formula, case, functional, remark, result
"hydrogenated amorphous silicon carbide (a-SiC:H, 42 at.% H, Si40C44H60 cell)", "reaction Si-Si + HCl → Si-Cl + H-Si of one molecule with one Si-Si bond, at one 2.39 Å bond picked as typical, with the attacked Si bonded to 1 H, 2 C and 1 Si, and the leaving Si to 2 C and 2 Si at angles of 95°, 115° and 130° to the bond, in the product", r2SCAN+rVV10, the glass is a bond-switching model, distance d between the Si at the site of attack and the leaving Si 4.20 Å; distance from the molecule-derived Cl to the attacked Si site 2.05 Å; distance between the Cl of the molecule and the transferred H 2.41 Å; distance between the leaving Si and the transferred H 1.49 Å
"hydrogenated amorphous silicon, with 10% H (modelled as H12Si108)", "reaction Si-Si + HF → Si-F + H-Si of one molecule with one Si-Si bond, at one 2.45 Å bond picked for a low transition state, with the attacked Si bonded to 4 Si, and the leaving Si to 4 Si at angles of 102°, 114° and 118° to the bond, with the molecule beside it, before it reacts", r2SCAN+rVV10, a learned potential made the glass, distance d between the Si at the site of attack and the leaving Si 2.44 Å; distance from the molecule-derived F to the attacked Si site 3.46 Å; distance between the F of the molecule and the transferred H 0.96 Å; distance between the leaving Si and the transferred H 3.79 Å